K5Cl3Br2 in R-3m, +1.2% shear strain between [0001] and [11-20]; GGA-PBEsol; hole effective mass (harmonic mean over directions): 2.314 m_0; strain energy Es: 0.193 meV atom⁻¹; tangential stress: 0.163 GPa
Sn2SSe3, sheet, on the lattice of Mo2SSe3; GGA-PBE (remark: doubtful); density of states N(E) averaged over approximately EF ± 0.2 eV: 0.331 states/eV per atom
MnPt in P4/mmm; r²SCAN (remark: not the ground state); net spin moment: 2.27 μ_B/atom
Sn2Ge2SeTe3 in Cm, no. 8; GGA-PBE; cell length a: 7.718 Å; lattice parameter b: 4.309 Å; c lattice constant: 14.51 Å; crystallographic density Dx: 5.938 g/cc; average nearest-neighbour interatomic distance: 2.852 Å; lattice parameter β (conventional cell): 101.9 deg
MnFe2Pd4Ni5 in Pmm2, no. 25, under biaxial strain of -1% in the (001) plane; GGA-PBEsol; cell length a: 3.597 Å; lattice parameter b: 3.634 Å; c lattice constant: 11.18 Å; crystallographic density Dx: 10.06 g/cc; average nearest-neighbour interatomic distance: 2.546 Å; d_min(Ni–first shell): 2.524 Å
ordered Hf0.375Zr0.625N in P-6m2, no. 187, P-6m2 ordering, 38% unlike pairs; MACE-MPA-0 (machine-learned potential) (remark: without LO-TO splitting); highest-frequency Γ mode without LO–TO splitting: 606 cm-1
iron palladium in Pm-3m, no. 221; EAM (force field) (remark: not the ground state); G_VRH: 42.67 GPa; polycrystalline Young's modulus (Hill): 118.1 GPa; elastic constant C11: 186.7 GPa; elastic constant C12: 162.0 GPa; elastic constant C44: 91.28 GPa; VRH Poisson's ratio: 0.384
Na2CdSnSe4 in I-42m; GGA-PBEsol; mean atomic volume: 24.6 A^3/atom
NbW2ReS8 in Pmm2, -2.4% biaxial strain in the (010) plane, other dimensions held; LDA; density of states N(E) averaged over approximately EF ± 0.4 eV: 0.370 states/eV per atom
molybdenum mononitride in P63/mmc, no. 194, under biaxial strain of +1% in the (0001) plane; rSCAN; density of states at the Fermi level: 0.356 states/eV per atom
ZrSnSe4, sheet, +6% biaxial strain in its plane; PET-OMat-S+D3(BJ) (machine-learned potential); strain energy Es: 57.17 meV atom⁻¹; average in-plane stress σ2D (+ tensile, − compressive): 3.155 N/m
titanium(IV) sulfide, 2D sheet; GGA-PBE (remark: without LO-TO splitting); highest-frequency Γ mode without LO–TO splitting: 374 cm-1
PtNiS2 in Pmmm, +3% biaxial strain in the (001) plane; GGA-PBEsol (remark: doubtful); density of states N(E) averaged over approximately EF ± 0.2 eV: 0.162 states/eV per atom; average Fermi velocity: 2.257 10⁵ m/s
Mn2Ti2Sb2O11 in C2/m, no. 12; PBE+U; heat of formation: -2.33 eV atom⁻¹
ilmenite-type MnNiO3, under biaxial strain of +1.6% in the (0001) plane; r²SCAN; net spin moment: 0.20 μ_B/atom; vs experiment: unstrained MnNiO3 (ilmenite, R-3): saturation moment per atom 0.14 μB (approximate, per formula unit)
HfZr6CN6 in Cm, no. 8, under biaxial strain of +0.75% in the (100) plane; LDA; cell length a: 10.11 Å; lattice parameter b: 4.567 Å; c lattice constant: 7.234 Å; crystallographic density Dx: 8.250 g/cc; average nearest-neighbour interatomic distance: 2.253 Å; d_min(Hf–first shell): 2.225 Å